Relaxed structures from a DFT study of F on N's site at the threading edge (a-type) dislocation in GaN (P63mc)

They can include metastable forms and reference structures, such as a clean host or a free molecule. Learned potentials proposed many of the starting structures, and made any amorphous part.

The defect in the dipole's cell (FGa340N339, charge -2), relaxed in r2SCAN:
680
Lattice="27.1054 0 -0.0001 1.511 27.6512 -0.0001 0 0 10.3674" pbc="T T T"
Ga 17.975 9.807 0.001
Ga 21.073 9.775 0.003
Ga 14.909 9.937 0
Ga 24.163 9.852 0.005
Ga 27.194 10.042 0.005
Ga 11.894 10.126 0.001
Ga 3.011 10.373 -0.001
Ga 19.52 12.549 0.003
Ga 22.579 12.572 0.005
Ga 16.488 12.681 0.001
Ga 25.593 12.76 0.006
Ga 13.496 12.89 -0.001
Ga 1.444 13.055 0.004
Ga 10.523 13.119 0.001
Ga 4.451 13.263 0.004
Ga 7.512 13.283 0.003
Ga 24.04 15.461 0.01
Ga 26.987 15.767 0.005
Ga 12.069 15.858 0.001
Ga 2.899 15.972 0.007
Ga 9.041 16.011 0.004
Ga 5.968 16.053 0.006
Ga 19.6 17.938 0.047
Ga 22.48 18.154 0.005
Ga 25.357 18.488 -0.001
Ga 13.67 18.602 -0.001
Ga 1.291 18.687 0.009
Ga 10.608 18.747 0.002
Ga 4.386 18.797 0.007
Ga 7.504 18.816 0.005
Ga 23.42 21.122 0.01
Ga 18.505 21.198 0.011
Ga 26.612 21.355 0.013
Ga 2.698 21.499 0.006
Ga 9.104 21.548 0
Ga 5.902 21.564 0.003
Ga 21.08 23.65 0.008
Ga 24.58 23.923 0.009
Ga 27.973 24.119 0.004
Ga 4.207 24.255 0.001
Ga 26.15 26.672 0.002
Ga 2.45 26.853 0
N 17.977 9.819 1.946
N 21.076 9.784 1.947
N 24.167 9.863 1.948
N 14.906 9.954 1.947
N 11.878 10.145 1.946
N 27.209 10.056 1.947
N 3.034 10.377 1.928
N 8.942 10.418 1.926
N 5.987 10.65 1.904
N 19.524 12.566 1.938
N 22.571 12.588 1.94
N 16.5 12.704 1.941
N 25.582 12.775 1.946
N 13.506 12.912 1.944
N 1.436 13.066 1.943
N 10.531 13.133 1.94
N 4.437 13.292 1.935
N 7.525 13.312 1.934
N 21.034 15.302 1.915
N 18.041 15.429 1.929
N 24.025 15.472 1.943
N 15.076 15.678 1.941
N 26.977 15.781 1.947
N 12.082 15.876 1.943
N 2.888 15.988 1.946
N 9.054 16.028 1.943
N 5.97 16.066 1.945
N 19.569 18.116 1.912
N 22.491 18.119 1.928
N 16.676 18.43 1.929
N 25.375 18.498 1.945
N 13.67 18.617 1.941
N 7.508 18.82 1.949
N 10.614 18.755 1.946
N 18.547 21.138 1.918
N 15.455 21.3 1.946
N 12.293 21.45 1.949
N 19.523 1.527 1.961
N 16.194 1.585 1.96
N 22.858 1.574 1.963
N 12.818 1.748 1.959
N 26.252 1.732 1.963
N 2.56 1.918 1.965
N 9.421 1.93 1.962
N 5.994 2.095 1.97
N 17.884 4.279 1.957
N 21.164 4.266 1.958
N 24.47 4.339 1.96
N 14.59 4.372 1.957
N 0.727 4.502 1.962
N 11.246 4.539 1.96
N 4.164 4.714 1.97
N 7.821 4.732 1.969
N 19.524 7.013 1.953
N 22.731 7.035 1.955
N 16.325 7.076 1.953
N 25.951 7.149 1.956
N 13.123 7.214 1.954
N 2.09 7.366 1.954
N 9.894 7.416 1.952
N 5.21 7.799 1.954
N 6.779 7.809 1.954
N 1.296 18.695 1.951
N 4.388 18.801 1.951
N 23.514 21.176 1.962
N 26.618 21.348 1.968
N 2.7 21.488 1.959
N 9.105 21.54 1.953
N 5.904 21.555 1.956
N 21.035 23.619 1.979
N 17.495 23.881 1.954
N 24.585 23.903 1.974
N 14.119 24.066 1.954
N 27.976 24.09 1.964
N 4.208 24.231 1.961
N 10.798 24.216 1.956
N 7.506 24.275 1.959
N 19.35 26.451 1.965
N 22.72 26.452 1.968
N 15.934 26.637 1.958
N 26.151 26.64 1.966
N 2.45 26.822 1.963
N 12.548 26.82 1.958
N 5.833 26.976 1.964
N 9.177 26.975 1.962
Ga 19.927 19.963 2.457
Ga 22.163 19.959 2.458
Ga 17.852 0.664 2.586
Ga 21.195 0.663 2.588
Ga 14.471 0.827 2.587
Ga 24.588 0.825 2.592
Ga 0.89 1.007 2.593
Ga 11.082 1.009 2.588
Ga 4.308 1.179 2.589
Ga 7.678 1.18 2.587
Ga 16.22 3.433 2.588
Ga 19.522 3.373 2.589
Ga 22.83 3.418 2.59
Ga 12.883 3.588 2.588
Ga 26.184 3.567 2.591
Ga 2.481 3.756 2.595
Ga 9.499 3.772 2.592
Ga 5.994 3.972 2.595
Ga 17.91 6.118 2.591
Ga 21.134 6.104 2.592
Ga 14.688 6.213 2.589
Ga 24.371 6.176 2.592
Ga 0.526 6.333 2.592
Ga 11.45 6.375 2.589
Ga 3.815 6.531 2.593
Ga 8.176 6.551 2.592
Ga 19.52 8.847 2.595
Ga 16.402 8.913 2.595
Ga 22.648 8.869 2.596
Ga 25.755 8.982 2.598
Ga 13.323 9.053 2.595
Ga 1.698 9.186 2.6
Ga 10.291 9.242 2.597
Ga 4.609 9.552 2.593
Ga 7.377 9.567 2.592
Ga 17.979 11.648 2.594
Ga 21.057 11.611 2.595
Ga 24.13 11.693 2.598
Ga 14.942 11.794 2.594
Ga 27.151 11.896 2.598
Ga 11.943 11.992 2.593
Ga 3.006 12.196 2.597
Ga 8.971 12.236 2.595
Ga 5.986 12.404 2.596
Ga 19.513 14.382 2.589
Ga 22.575 14.405 2.594
Ga 16.493 14.535 2.591
Ga 25.585 14.608 2.599
Ga 13.517 14.759 2.591
Ga 1.439 14.898 2.598
Ga 10.524 14.964 2.594
Ga 4.446 15.096 2.599
Ga 7.504 15.116 2.598
Ga 21.052 17.095 2.584
Ga 18.04 17.248 2.584
Ga 24.024 17.297 2.598
Ga 15.112 17.525 2.587
Ga 26.944 17.622 2.598
Ga 12.102 17.714 2.591
Ga 2.866 17.812 2.6
Ga 5.952 17.889 2.597
Ga 9.046 17.853 2.595
Ga 16.938 20.252 2.585
Ga 25.116 20.316 2.61
Ga 1.142 20.521 2.6
Ga 13.827 20.453 2.587
Ga 4.318 20.631 2.596
Ga 10.676 20.589 2.59
Ga 7.501 20.652 2.593
Ga 19.157 22.926 2.57
Ga 22.939 22.923 2.602
Ga 15.742 23.126 2.578
Ga 26.339 23.163 2.593
Ga 2.574 23.319 2.592
Ga 12.419 23.286 2.583
Ga 5.867 23.391 2.591
Ga 9.138 23.379 2.588
Ga 21.037 25.53 2.583
Ga 17.595 25.719 2.584
Ga 24.483 25.73 2.594
Ga 14.198 25.903 2.585
Ga 27.894 25.919 2.594
Ga 4.172 26.071 2.591
Ga 7.505 26.12 2.588
Ga 10.831 26.061 2.586
N 14.471 0.851 4.55
N 16.22 3.452 4.549
N 12.892 3.605 4.549
N 17.914 6.127 4.544
N 21.128 6.114 4.545
N 14.712 6.217 4.542
N 24.346 6.184 4.545
N 0.444 6.329 4.542
N 11.535 6.367 4.539
N 3.558 6.496 4.522
N 8.438 6.516 4.521
N 19.516 8.845 4.539
N 16.404 8.906 4.538
N 22.642 8.866 4.54
N 13.341 9.041 4.537
N 25.739 8.973 4.539
N 1.66 9.17 4.535
N 10.332 9.224 4.533
N 4.537 9.541 4.505
N 7.452 9.556 4.504
N 17.968 11.633 4.533
N 21.056 11.598 4.535
N 24.138 11.677 4.536
N 14.936 11.78 4.535
N 27.156 11.883 4.538
N 11.94 11.975 4.536
N 3.002 12.192 4.528
N 8.977 12.232 4.527
N 5.987 12.37 4.516
N 19.5 14.353 4.521
N 22.587 14.374 4.526
N 16.488 14.523 4.529
N 25.59 14.598 4.537
N 13.511 14.741 4.535
N 1.445 14.887 4.537
N 10.518 14.953 4.534
N 4.453 15.079 4.533
N 7.498 15.099 4.532
N 21.043 17.014 4.495
N 18.068 17.239 4.506
N 23.991 17.294 4.528
N 15.134 17.511 4.532
N 26.927 17.608 4.542
N 12.108 17.701 4.537
N 2.861 17.801 4.543
N 9.043 17.842 4.539
N 5.949 17.88 4.541
N 20.234 19.861 4.541
N 21.808 19.874 4.526
N 17.098 20.242 4.532
N 13.881 20.444 4.543
N 4.302 20.63 4.55
N 10.69 20.584 4.544
N 7.5 20.65 4.546
N 19.19 22.94 4.54
N 15.765 23.128 4.545
N 12.427 23.292 4.547
N 9.139 23.386 4.549
N 14.201 25.921 4.549
N 17.848 0.691 4.554
N 21.198 0.692 4.556
N 24.587 0.853 4.555
N 0.887 1.035 4.556
N 11.085 1.032 4.552
N 4.312 1.211 4.559
N 7.675 1.21 4.558
N 19.521 3.393 4.55
N 22.828 3.442 4.551
N 26.174 3.589 4.552
N 2.465 3.772 4.558
N 9.516 3.785 4.556
N 5.995 4.035 4.57
N 24.952 20.3 4.564
N 28.195 20.516 4.555
N 22.872 22.949 4.574
N 26.314 23.171 4.56
N 2.565 23.33 4.555
N 5.865 23.4 4.551
N 21.035 25.567 4.562
N 17.598 25.739 4.551
N 24.476 25.752 4.561
N 27.89 25.942 4.557
N 4.173 26.094 4.556
N 7.504 26.137 4.553
N 10.829 26.08 4.551
Ga 4.883 7.714 5.089
Ga 7.109 7.728 5.088
Ga 19.64 18.082 5.148
Ga 18.8 21.131 5.131
Ga 19.523 1.545 5.179
Ga 16.192 1.606 5.178
Ga 22.86 1.598 5.181
Ga 12.82 1.769 5.178
Ga 26.248 1.755 5.182
Ga 2.555 1.939 5.181
Ga 9.425 1.95 5.178
Ga 5.994 2.127 5.177
Ga 17.884 4.287 5.179
Ga 21.162 4.276 5.18
Ga 14.595 4.381 5.176
Ga 24.463 4.352 5.18
Ga 0.707 4.51 5.177
Ga 11.265 4.543 5.174
Ga 4.119 4.734 5.182
Ga 7.867 4.751 5.181
Ga 19.523 7.011 5.182
Ga 22.718 7.035 5.182
Ga 16.336 7.072 5.18
Ga 25.908 7.146 5.181
Ga 13.168 7.206 5.178
Ga 1.943 7.352 5.182
Ga 10.043 7.399 5.179
Ga 17.974 9.806 5.185
Ga 21.073 9.775 5.187
Ga 14.91 9.94 5.184
Ga 24.163 9.853 5.189
Ga 27.192 10.046 5.188
Ga 11.895 10.127 5.184
Ga 3.01 10.375 5.183
Ga 8.968 10.413 5.181
Ga 5.989 10.573 5.171
Ga 19.519 12.546 5.186
Ga 22.579 12.571 5.189
Ga 16.494 12.69 5.183
Ga 25.587 12.769 5.19
Ga 13.498 12.893 5.184
Ga 1.442 13.058 5.188
Ga 10.524 13.12 5.185
Ga 4.45 13.264 5.188
Ga 7.512 13.284 5.187
Ga 21.039 15.261 5.189
Ga 18.048 15.418 5.181
Ga 24.019 15.476 5.19
Ga 15.072 15.661 5.181
Ga 26.981 15.77 5.192
Ga 12.074 15.86 5.185
Ga 2.895 15.973 5.192
Ga 9.043 16.012 5.188
Ga 5.967 16.054 5.19
Ga 22.417 18.132 5.194
Ga 16.718 18.413 5.182
Ga 25.332 18.48 5.205
Ga 13.687 18.604 5.183
Ga 1.274 18.684 5.195
Ga 10.615 18.747 5.186
Ga 4.378 18.796 5.191
Ga 7.503 18.816 5.188
Ga 23.207 21.123 5.213
Ga 15.545 21.294 5.172
Ga 26.513 21.337 5.189
Ga 2.664 21.493 5.188
Ga 9.11 21.546 5.183
Ga 12.321 21.452 5.179
Ga 5.893 21.562 5.186
Ga 21.045 23.689 5.19
Ga 17.513 23.899 5.177
Ga 24.557 23.91 5.194
Ga 14.13 24.082 5.176
Ga 27.957 24.105 5.188
Ga 4.201 24.249 5.184
Ga 10.8 24.234 5.179
Ga 7.504 24.292 5.182
Ga 19.349 26.483 5.177
Ga 22.723 26.485 5.182
Ga 15.936 26.662 5.178
Ga 26.144 26.665 5.186
Ga 2.445 26.848 5.184
Ga 12.549 26.843 5.178
Ga 5.834 27.001 5.181
Ga 9.173 26.999 5.179
N 19.523 1.526 7.144
N 16.194 1.585 7.144
N 22.858 1.573 7.147
N 12.818 1.748 7.142
N 26.251 1.731 7.146
N 2.56 1.917 7.148
N 9.421 1.93 7.146
N 17.884 4.278 7.141
N 21.164 4.265 7.142
N 24.469 4.338 7.143
N 14.59 4.372 7.141
N 0.726 4.501 7.146
N 11.246 4.539 7.144
N 19.524 7.012 7.137
N 22.731 7.035 7.138
N 16.325 7.076 7.137
N 25.951 7.149 7.14
N 13.123 7.214 7.138
N 2.089 7.366 7.137
N 9.894 7.416 7.136
N 5.21 7.799 7.137
N 6.779 7.809 7.137
N 17.977 9.818 7.13
N 21.076 9.784 7.131
N 24.168 9.863 7.132
N 14.906 9.954 7.13
N 11.878 10.145 7.129
N 27.209 10.056 7.13
N 3.034 10.377 7.112
N 8.942 10.418 7.11
N 5.987 10.65 7.088
N 19.524 12.565 7.122
N 22.571 12.587 7.124
N 16.501 12.704 7.124
N 25.581 12.777 7.128
N 13.506 12.912 7.128
N 1.435 13.067 7.127
N 10.531 13.133 7.124
N 4.437 13.292 7.118
N 7.525 13.312 7.117
N 21.034 15.298 7.111
N 18.042 15.431 7.113
N 24.023 15.473 7.119
N 15.076 15.679 7.124
N 26.976 15.782 7.132
N 12.081 15.876 7.126
N 2.888 15.988 7.129
N 9.054 16.029 7.127
N 5.969 16.066 7.128
N 19.568 18.108 7.069
N 22.483 18.133 7.101
N 16.678 18.432 7.119
N 25.37 18.496 7.137
N 13.671 18.617 7.124
N 1.292 18.694 7.134
N 4.386 18.8 7.134
N 7.507 18.82 7.132
N 10.614 18.755 7.129
N 18.565 21.138 7.081
N 23.452 21.151 7.131
N 15.463 21.3 7.118
N 26.604 21.347 7.131
N 2.694 21.488 7.138
N 9.106 21.54 7.135
N 12.295 21.45 7.129
N 5.902 21.554 7.137
N 17.496 23.877 7.143
N 14.119 24.065 7.136
N 27.974 24.087 7.147
N 4.207 24.23 7.144
N 10.798 24.216 7.139
N 7.506 24.275 7.142
N 19.35 26.451 7.149
N 15.935 26.636 7.142
N 26.149 26.638 7.149
N 2.449 26.821 7.146
N 12.548 26.819 7.141
N 5.832 26.975 7.147
N 9.177 26.975 7.145
N 5.994 2.095 7.154
N 4.164 4.714 7.153
N 7.821 4.732 7.153
N 21.025 23.615 7.168
N 24.58 23.894 7.156
N 22.718 26.449 7.154
Ga 19.984 19.963 7.422
Ga 21.04 17.103 7.749
Ga 16.95 20.26 7.749
Ga 17.853 0.663 7.77
Ga 21.194 0.661 7.773
Ga 14.472 0.826 7.769
Ga 24.588 0.823 7.775
Ga 0.89 1.006 7.776
Ga 11.082 1.009 7.771
Ga 4.308 1.179 7.772
Ga 7.678 1.18 7.77
Ga 16.22 3.432 7.771
Ga 19.522 3.373 7.773
Ga 22.829 3.418 7.774
Ga 12.883 3.587 7.771
Ga 26.184 3.566 7.775
Ga 2.481 3.755 7.778
Ga 9.499 3.772 7.776
Ga 5.994 3.972 7.778
Ga 17.91 6.118 7.775
Ga 21.134 6.104 7.776
Ga 14.688 6.213 7.773
Ga 24.371 6.175 7.776
Ga 0.526 6.333 7.775
Ga 11.45 6.375 7.772
Ga 3.815 6.531 7.776
Ga 8.176 6.551 7.776
Ga 19.52 8.847 7.778
Ga 16.402 8.913 7.778
Ga 22.648 8.869 7.78
Ga 25.755 8.981 7.782
Ga 13.323 9.053 7.778
Ga 1.698 9.186 7.783
Ga 10.291 9.242 7.78
Ga 4.609 9.552 7.777
Ga 7.377 9.567 7.775
Ga 17.978 11.648 7.778
Ga 21.057 11.611 7.779
Ga 24.131 11.693 7.781
Ga 14.942 11.794 7.776
Ga 27.151 11.896 7.781
Ga 11.943 11.992 7.776
Ga 3.006 12.196 7.781
Ga 8.97 12.236 7.778
Ga 5.986 12.404 7.78
Ga 19.51 14.381 7.774
Ga 22.579 14.405 7.777
Ga 16.493 14.535 7.77
Ga 25.583 14.609 7.782
Ga 13.516 14.759 7.774
Ga 1.438 14.898 7.783
Ga 10.523 14.964 7.777
Ga 4.446 15.096 7.783
Ga 7.504 15.116 7.781
Ga 18.051 17.254 7.758
Ga 24.013 17.296 7.789
Ga 15.113 17.526 7.77
Ga 26.942 17.621 7.788
Ga 12.102 17.715 7.774
Ga 2.865 17.813 7.784
Ga 5.951 17.889 7.781
Ga 9.045 17.854 7.778
Ga 25.106 20.323 7.787
Ga 1.135 20.523 7.777
Ga 13.831 20.454 7.76
Ga 4.315 20.631 7.776
Ga 10.676 20.59 7.77
Ga 7.501 20.652 7.775
Ga 19.149 22.905 7.76
Ga 22.938 22.914 7.796
Ga 15.741 23.124 7.758
Ga 26.34 23.16 7.778
Ga 2.574 23.318 7.775
Ga 12.418 23.285 7.766
Ga 5.867 23.391 7.773
Ga 9.138 23.378 7.771
Ga 21.033 25.523 7.772
Ga 17.596 25.716 7.762
Ga 24.482 25.725 7.777
Ga 14.198 25.902 7.767
Ga 27.894 25.918 7.776
Ga 4.171 26.071 7.773
Ga 7.505 26.12 7.771
Ga 10.831 26.06 7.769
Ga 22.195 19.924 7.898
N 17.85 0.685 9.738
N 21.197 0.688 9.74
N 14.471 0.853 9.733
N 24.589 0.858 9.738
N 0.889 1.039 9.739
N 11.084 1.035 9.735
N 4.312 1.213 9.742
N 7.675 1.212 9.741
N 19.521 3.392 9.734
N 22.827 3.441 9.735
N 16.221 3.451 9.733
N 12.892 3.606 9.732
N 26.175 3.591 9.735
N 2.466 3.773 9.742
N 9.515 3.786 9.74
N 17.914 6.126 9.728
N 21.127 6.114 9.729
N 14.713 6.216 9.726
N 24.346 6.184 9.728
N 0.444 6.329 9.725
N 11.535 6.367 9.723
N 3.559 6.496 9.706
N 8.438 6.516 9.705
N 19.517 8.845 9.723
N 16.405 8.906 9.722
N 22.641 8.866 9.724
N 13.34 9.039 9.72
N 25.738 8.972 9.722
N 1.661 9.168 9.718
N 10.332 9.223 9.717
N 4.538 9.54 9.688
N 7.452 9.556 9.688
N 17.97 11.634 9.717
N 21.056 11.6 9.718
N 24.138 11.677 9.72
N 14.932 11.774 9.718
N 27.161 11.876 9.721
N 11.938 11.973 9.72
N 3.004 12.19 9.712
N 8.976 12.231 9.71
N 5.988 12.368 9.7
N 19.501 14.36 9.707
N 22.591 14.379 9.71
N 16.471 14.509 9.709
N 25.605 14.58 9.719
N 13.503 14.737 9.718
N 1.452 14.882 9.721
N 10.514 14.95 9.718
N 4.456 15.077 9.717
N 7.498 15.097 9.716
N 21.051 17.057 9.673
N 18.03 17.214 9.692
N 24.038 17.251 9.713
N 15.112 17.504 9.714
N 26.953 17.601 9.728
N 12.097 17.697 9.72
N 2.874 17.798 9.726
N 9.04 17.84 9.722
N 5.953 17.878 9.724
F 19.55 19.727 9.669
N 16.942 20.256 9.71
N 25.146 20.322 9.732
N 13.825 20.442 9.719
N 1.155 20.52 9.732
N 4.323 20.63 9.731
N 7.501 20.65 9.729
N 10.673 20.583 9.726
N 19.162 22.889 9.733
N 15.742 23.134 9.731
N 26.344 23.186 9.746
N 2.578 23.336 9.739
N 12.417 23.295 9.731
N 5.868 23.403 9.735
N 9.137 23.387 9.732
N 21.035 25.542 9.749
N 17.597 25.743 9.731
N 24.486 25.763 9.743
N 14.196 25.928 9.731
N 27.898 25.953 9.739
N 4.176 26.099 9.739
N 7.505 26.14 9.736
N 10.827 26.083 9.735
N 5.995 4.035 9.754
N 22.24 19.866 9.764
N 22.929 22.956 9.761
Ga 4.883 7.713 10.272
Ga 7.109 7.728 10.272
Ga 19.523 1.543 10.363
Ga 16.193 1.605 10.361
Ga 22.86 1.597 10.364
Ga 12.819 1.77 10.361
Ga 26.249 1.758 10.366
Ga 2.556 1.942 10.365
Ga 9.425 1.951 10.362
Ga 5.994 2.129 10.361
Ga 17.884 4.286 10.363
Ga 21.162 4.275 10.364
Ga 14.596 4.38 10.36
Ga 24.462 4.351 10.363
Ga 0.708 4.51 10.361
Ga 11.265 4.543 10.358
Ga 4.12 4.735 10.366
Ga 7.866 4.751 10.365
Ga 19.523 7.011 10.366
Ga 22.718 7.035 10.366
Ga 16.336 7.071 10.364
Ga 25.907 7.146 10.365
Ga 13.168 7.205 10.361
Ga 1.944 7.351 10.365
Ga 10.043 7.398 10.363
Ga 8.968 10.412 10.365
Ga 5.989 10.572 10.355
Ga 21.049 15.274 10.361
Ga 18.024 15.391 10.364
Ga 15.062 15.656 10.365
Ga 16.684 18.412 10.36
Ga 15.448 21.306 10.36
Ga 12.291 21.456 10.364
Ga 17.49 23.918 10.358
Ga 14.116 24.093 10.361
Ga 10.795 24.238 10.363
Ga 7.505 24.295 10.366
Ga 19.354 26.475 10.361
Ga 22.726 26.479 10.363
Ga 15.933 26.667 10.362
Ga 12.546 26.848 10.362
Ga 5.836 27.004 10.365
Ga 9.172 27.002 10.363
